First-principles data

Task: estimate the LDA result for CoAg [P2/m, No. 10].
Answer: density of states within about 0.2 eV of the Fermi level 1.168 states/eV per atom, spin polarisation near the Fermi level -72.91 % and largest spin moment on one atom 1.663 μB

Q: What does LDA give for CuAl2B6 [R-3m, No. 166]?
A: The density of states within about 0.2 eV of the Fermi level is 0.163 states/eV per atom.

Q: What does PBE give for MnFe4Pd5 [P2/m, No. 10] (at the lattice parameters of MnFe4Ni5)?
A: The density of states within about 0.2 eV of the Fermi level is 0.758 states/eV per atom, the spin polarisation near the Fermi level is 14.91 % and the largest spin moment on one atom is 2.653 μB.

Task: estimate the WC result for TiN.
Answer: density of states within about 0.2 eV of the Fermi level 0.422 states/eV per atom and mean Fermi velocity 7.064 10⁵ m/s

Task: estimate the LDA result for TiTaCSi [R3m, No. 160] (external pressure of 4.5 GPa).
Answer: density of states within about 0.2 eV of the Fermi level 0.575 states/eV per atom and mean Fermi velocity 4.427 10⁵ m/s

Q: What does LDA give for Mn2Co3Pt [Cmmm]?
A: The density of states within about 0.2 eV of the Fermi level is 1.512 states/eV per atom, the spin polarisation near the Fermi level is 7.50 % and the largest spin moment on one atom is 2.520 μB.

Task: estimate the LDA result for Zr2MoN3 [P-3m1].
Answer: density of states within about 0.2 eV of the Fermi level 0.494 states/eV per atom

Q: What does r2SCAN give for NiAs-type MoN [P63/mmc, No. 194] ((0001)-plane biaxial strain: +1.5%)?
A: The density of states within about 0.2 eV of the Fermi level is 0.472 states/eV per atom and the mean Fermi velocity is 6.942 10⁵ m/s.